First-principles data

Crystal; Case; Theory; Remark; Bader partial charge on the recoil silicon atom before it is kicked [e]; Average net atomic charge (Bader) per Si atom bonded to it before the recoil is applied [e]
H/Si(100)-(2×1) (1 H per dimer atom) + HCl (0.8 nm⁻²); recoil ejection of SiH2 from the surface, kick along the outward normal to the group SiH2 as a whole, which has 2 Si-Si bonds to the surface and whose Si lies 1.78 Å below the highest atom, 1.18 nm² cell at 0 K; r2SCAN; Bader's method divides the host's own bonds unreliably; 1.26; 0.01